Simulation summary

When a Si dangling bond (backed by three Si, a centre of the Pb family) near the interface of SiO2 layer on Si0.75Ge0.25(110) strained to match silicon in-plane (0.7 Å into the Si0.75Ge0.25 from interface 2, total charge 0, reaction: Si• + H2 → Si-H + H) is calculated with r2SCAN+rVV10 (remark: one path at one site in one model; the released atom ends up bonded, not free; the same calculation in HSE06 missed its lab check), the initial-state energy, E_IS, with the lone neutral dangling bond and H2 in the gas phase as the energy zero is 0.37 eV, the apparent activation energy relative to the separated neutral dangling bond and gas-phase H2 is 1.38 eV, the energy of the final state with respect to the neutral dangling bond plus free H2 is 0.78 eV and the reaction energy for infinitely separated reactants and products is 1.27 eV.

We ran HSE06 on a near-interface Ga dangling bond backed by three N, SiO2 on GaN(1-100) (0.7 Å into the GaN from interface 2, total charge 0, reaction: Ga• + H2 → Ga-H + H) (remark: one path at one site in one model; not checked against measurements) and found that its initial-state energy, E_IS, with the lone neutral dangling bond and H2 in the gas phase as the energy zero is 0.15 eV, its energy of the final state with respect to the neutral dangling bond plus free H2 is 1.34 eV and its reaction energy for infinitely separated reactants and products is 1.25 eV.

We ran HSE06 on a C DB backed by three Si atoms near the interface of SiO2 with the polar faces of 4H-SiC, interface model 2 (0.8 Å into the 4H-SiC from interface 2, the C face, (000-1), of 4H-SiC against SiO2, total charge 0, reaction: C• + H2 → C-H + H) (remark: one path at one site in one model; this method missed its lab check) and found that its initial-state energy, E_IS, with the lone neutral dangling bond and H2 in the gas phase as the energy zero is 0.15 eV, its apparent activation energy relative to the separated neutral dangling bond and gas-phase H2 is 0.55 eV, its energy of the final state with respect to the neutral dangling bond plus free H2 is 0.12 eV and its reaction energy for infinitely separated reactants and products is 0.03 eV.

When an Ga3≡N• dangling bond near the Si3N4/polar GaN interfaces (1.0 Å into the GaN from interface 2, the N face, (000-1), of GaN against Si3N4, total charge 0, reaction: among the atoms of N• + H2, a step that breaks N-Si and forms N-H and Si-N) is calculated with r2SCAN (remark: one path at one site in one model; not checked against measurements), the initial-state energy, E_IS, with the lone neutral dangling bond and H2 in the gas phase as the energy zero is -0.33 eV and the reaction energy for infinitely separated reactants and products is 0.53 eV.

When a Si dangling bond (backed by two Si and one O) near the interface of HfSiO4 on Si(001) (0.6 Å into the Si from interface 2, the lower (001) face of Si against HfSiO4, total charge 0, reaction: Si• + H2 → Si-H + H) is calculated with HSE06 (remark: one path at one site in one model; the released atom ends up bonded, not free; this method missed its lab check), the initial-state energy, E_IS, with the lone neutral dangling bond and H2 in the gas phase as the energy zero is 0.17 eV, the apparent activation energy relative to the separated neutral dangling bond and gas-phase H2 is 0.95 eV, the energy of the final state with respect to the neutral dangling bond plus free H2 is -0.23 eV and the reaction energy for infinitely separated reactants and products is 1.04 eV.

We ran HISS on a Si dangling bond (backed by three Si, a centre of the Pb family) near the interface of SiO2 on Si(110) (0.9 Å into the Si from interface 1, total charge 0, reaction: Si• + H2 → Si-H + H) (remark: one path at one site in one model; the released atom ends up bonded, not free; the same calculation in HSE06 missed its lab check) and found that its initial-state energy, E_IS, with the lone neutral dangling bond and H2 in the gas phase as the energy zero is 0.28 eV, its apparent activation energy relative to the separated neutral dangling bond and gas-phase H2 is 1.21 eV, its energy of the final state with respect to the neutral dangling bond plus free H2 is 0.39 eV and its reaction energy for infinitely separated reactants and products is 1.03 eV.

When a Si dangling bond (backed by two Si and one Ge, a model of the Pb1 centre) near the interface of SiO2 layer on Si0.5Ge0.5(001) strained to match silicon in-plane (1.0 Å into the Si0.5Ge0.5 from interface 1, total charge 0, reaction: Si• + H2 → Si-H + H) is calculated with LC-ωPBE (remark: one path at one site in one model; the same calculation in HSE06 missed its lab check), the initial-state energy, E_IS, with the lone neutral dangling bond and H2 in the gas phase as the energy zero is 0.12 eV, the apparent activation energy relative to the separated neutral dangling bond and gas-phase H2 is 1.32 eV, the energy of the final state with respect to the neutral dangling bond plus free H2 is 1.12 eV and the reaction energy for infinitely separated reactants and products is 1.09 eV.